DFT results

## reaction IrCp(CO)2* → Ir(cyclo[CCHCHCHCH])(CO)2* + H* on Ir(211) precovered with 7.7 NH per nm², 1.82 nm² surface supercell
harmonic transition-state theory on r2SCAN+rVV10//rev-vdW-DF2 results
remark: the same calculation in rev-vdW-DF2 missed its lab check on clean surfaces' barriers; may be too fast, as any rise to the separated fragments isn't counted
log10(k1/s⁻¹), forward step, T = 200 °C: 7.4
log10(k1/s⁻¹), forward step, T = 300 °C: 8.3
log10(k1/s⁻¹), forward step, T = 400 °C: 9.0
common logarithm of the reaction probability per surface collision from the gas phase at 300 °C, layer blocking not included: 0.0